First-principles data

| Formula | Space group | System | Method | Remark | Result |
|---|---|---|---|---|---|
| elemental silver | Fm-3m | migration of the nitrogen interstitial | PBEsol + harmonic transition-state theory on rescaled r2SCAN geometries and vibrations | the same calculation in r2SCAN missed its lab check on diffusivities | base-10 logarithm of the diffusivity D (m²/s) at 100 °C -14.7; base-10 logarithm of the diffusivity D (m²/s) at 400 °C -10.9; base-10 logarithm of the diffusivity D (m²/s) at 800 °C -9.2; diffusion Ea (local Arrhenius slope, 400 °C) 0.63 eV; base-10 logarithm of the Arrhenius prefactor for diffusion in m²/s at 400 °C -6.3 |
| the reaction Ir(cyclo[CH2CHCHCHCHCH])* → Ir* + cyclo[CH2CHCHCHCHCH]* on Ir(100) | - | - | harmonic transition-state theory on r2SCAN+rVV10//rev-vdW-DF2 | the same calculation in rev-vdW-DF2 missed its lab check on barriers; an earlier saddle may be higher | log10 of the forward rate constant in s⁻¹ at 200 °C 6.7; log10 of the forward rate constant in s⁻¹ at 300 °C 7.5; log10 of the forward rate constant in s⁻¹ at 400 °C 8.1; lg(k_rev/s⁻¹) at 300 °C, site-normalised, unit coverages 2.1 |
| the reaction Ru(Me-amd)2(CO)2* → Ru(Me-amd)(CO)2* + Me-amd* on Ru(0001) precovered with 7.5 O per nm² | - | 1.59 nm² cell, Me-amd: N,N'-dimethylacetamidinate | rev-vdW-DF2 | this method missed its lab check on clean surfaces' barriers; the barrier may be far too high, as the path may not begin at the reactant's lowest pose | reaction barrier measured from the adsorbed reactant 1.73 eV; transition-state energy referenced to the vapor-phase reactant -1.77 eV |
| vacant oxygen site near the boundary between the Al2O3 overlayer and arsenic-terminated GaAs(001) | - | a-Al2O3, 2.2 Å from interface 1 = upper As-terminated GaAs(001) surface in contact with Al2O3, 4×Al coordination | r2SCAN meta-GGA | one site in one model; shallow levels aren't counted; a nearby site is lower; a lower state of another sort isn't counted; includes a wider rearrangement of the stack; a lower structure may be missing | stable charge state at the VBM of GaAs 2 e; stable charge state at the CBM of GaAs 0.00 e |
| amorphous InZnO_x (In/Zn = 1/3) | - | O atom (neighbours Zn at 1.87 Å (which has 3 O), Zn at 1.94 Å (4 O), Zn at 2.03 Å (4 O), Zn at 2.04 Å (4 O); 2.04 Å from the defect) at an O vacancy holding one H (charge 0; as H on metal; the missing O was bonded to 4 Zn; nearest metals Zn at 1.9 Å, Zn at 2.1 Å, Zn at 2.1 Å, Zn at 2.7 Å and Zn at 3.3 Å) | HSE06 on r2SCAN geometries | not checked against measurements; a learned potential made the glass; the structure isn't a minimum in HSE06; it may ionize in a larger cell; this form is never the stable one in HSE06 | one-third of the trace of the ¹⁷O hyperfine tensor -35.3 MHz; oxygen-17 principal hyperfine parameter A of smallest magnitude -28.1 MHz; intermediate-magnitude principal component of the oxygen-17 hyperfine interaction -28.2 MHz; oxygen-17 principal hyperfine parameter A of largest magnitude -49.5 MHz |
| HCOO adsorbed on Rh(111) precovered with 1.9 acac per nm² | - | 1.57 nm² cell, acac: acetylacetonate | RPBE//rev-vdW-DF2 | the same calculation in rev-vdW-DF2 missed its lab check on clean surfaces; the clean surface's cell may differ in width | change in adsorption energy relative to the clean surface (positive = weaker binding) 0.26 eV |
| SiC | F-43m | P on C's site at the Si core of the Lomer edge dislocation, Burgers vector 1/2⟨110⟩, line along ⟨110⟩, glide plane (001), core structure: 5/7 ring, one defect per 12.3 Å of line | dielectric-dependent r2SCAN hybrid on r2SCAN geometries | the same calculation in r2SCAN missed its lab check in Si; the crystal between the cell's cores is strongly sheared | defect–dislocation binding energy for q = +1, positive for attraction 3.27 eV |
| antipolar orthorhombic (Pbca) Hf0.5Zr0.5O2 | - | clamped to the polar phase's (101) plane at -3% biaxial strain, in its own lowest orientation, one quasi-random Hf16Zr16O64 cell | r2SCAN+rVV10 | - | average Bader charge of Hf 2.72 e; average Bader charge of Zr 2.68 e; average Bader charge of O -1.35 e |